At the N12 level, MgAgSn (space group I4/mmm) (remark: doubtful: it includes the strain energy of another functional's geometry) shows a formation energy from the elements of -0.1 eV per atom.
At the rVV10 level, Po substituting for Te (site 1 of 2) in W2S2SeTe (space group P3m1) (1 in 8) shows a calculated energy separation between the highest filled and lowest empty states of 0.000 eV.
According to vdW-DF-cx, Sr$_3$Ta$_2$TiO$_9$ (space group P$\bar{3}$m1) has a N(E) within ~0.4 eV of E$_F$ of 0.225 states/eV per atom.
At the HSEsol level, a Bi-on-Te substitution (BiTe) in ZnInAsTe (space group R3m) (site fraction 1/7) (remark: doubtful: the cells may be in different spin or electronic states, so their differences needn't come from the stated change) shows a calculated largest E$_g$ near the Fermi energy of 0.331 eV.
According to r²SCAN+D3(BJ), a neutral missing Se atom (VSe) in TiSnSe$_2$Te$_2$ (space group P2/m) (24-atom supercell) has an average outward movement of the atoms coordinating the defect site of 0.384 Å and a largest atomic shift in the host crystal of 0.450 Å.
At the PET-OMat-S (machine-learned potential) level, Cd4Zn4Se7Te (space group P3m1) shows a C$_{44}$ of 15.68 GPa and a Poisson's ratio (Hill) of 0.328.
At the r²SCAN+D3(BJ) level, a sheet of SiS (space group Cmc21) (2 layers) shows a VBM depth below vacuum of 5.1 eV.
According to HISS, the La$_4$Cu$_2$O (100) surface (space group I4/mmm) (film thickness 9.8 Å) has a calculated bandgap energy of 0.0 eV.